Compound; Symmetry; Functional; Remark; Ratio of bulk to shear moduli (K/G); Longitudinal wave speed cL [km s⁻¹]; Transverse sound velocity [km s⁻¹]; Mean sound speed [km s⁻¹]; Debye temperature [K]; Minimal lattice thermal conductivity (k_min) [W m-1 K-1]
intermetallic Sc4Mg3Pt; No. 123; r2SCAN meta-GGA; metallic, and in good metals electrons carry most of the heat; 2.00; 4.93; 2.70; 3.01; 321; 0.74
intermetallic Ta4VRu3; No. 47; r2SCAN meta-GGA; metallic, and in good metals electrons carry most of the heat; 2.57; 5.22; 2.65; 2.97; 353; 0.94
intermetallic Ni3Cu; No. 12; r2SCAN meta-GGA; metallic, and in good metals electrons carry most of the heat; 2.28; 5.90; 3.10; 3.47; 468; 1.4
intermetallic Y3ScMg4; No. 123; r2SCAN meta-GGA; metallic, and in good metals electrons carry most of the heat; 1.64; 5.10; 2.96; 3.28; 327; 0.69
intermetallic MgIr2In2; No. 71; r2SCAN meta-GGA; metallic, and in good metals electrons carry most of the heat; 2.39; 4.32; 2.24; 2.50; 284; 0.71
Ca3Ag2Zn2Sb4 (calcium silver zinc antimonide); No. 164; r²SCAN+rVV10; metallic, and in good metals electrons carry most of the heat; 2.03; 3.91; 2.13; 2.38; 241; 0.53
BaSrTe2 (barium strontium telluride); No. 123; r²SCAN+rVV10; -; 1.67; 3.53; 2.04; 2.26; 196; 0.36
KSmTe2 (potassium samarium telluride); No. 166; r²SCAN+rVV10; -; 1.58; 3.35; 1.96; 2.17; 196; 0.37
intermetallic SrAuZn; No. 62; r2SCAN meta-GGA; metallic, and in good metals electrons carry most of the heat; 3.03; 2.80; 1.34; 1.51; 156; 0.37
La2AlRhO6 (lanthanum aluminum rhodium oxide); No. 225; r2SCAN meta-GGA; -; 2.17; 6.82; 3.65; 4.07; 536; 1.5
BaCaMn2O5; P4/mmm; r²SCAN+U; -; 1.57; 6.86; 4.03; 4.46; 573; 1.5
intermetallic Pd3Au2Zn; No. 65; r2SCAN meta-GGA; metallic, and in good metals electrons carry most of the heat; 3.89; 3.97; 1.74; 1.96; 234; 0.66
Bi2Ti3(PO4)6; R3; r2SCAN meta-GGA; -; 1.82; 5.03; 2.83; 3.15; 398; 1.1
intermetallic Ca2Ni3CuGa4; No. 115; r2SCAN meta-GGA; metallic, and in good metals electrons carry most of the heat; 4.36; 4.54; 1.90; 2.15; 251; 0.71
YScF6; Fm-3m; r2SCAN meta-GGA; -; 2.44; 6.94; 3.57; 4.00; 451; 1.1
intermetallic Zr2Ti3In3; No. 71; r2SCAN meta-GGA; metallic, and in good metals electrons carry most of the heat; 1.99; 4.87; 2.67; 2.98; 325; 0.76